Simulation summary

VSi2 (P6_222), diffusion of interstitial sulfur, on the way S takes a site of Si and pushes that atom out, at the highest saddle for diffusion within the (001) plane, S next to 2 V and 6 Si by r²SCAN → minimum S-V distance 2.10 angstrom, minimum S-Si distance 2.13 angstrom, distance between the S atom and the closest V site of the perfect lattice 1.66 angstrom, jump length λ of the sulfur atom 0.63 angstrom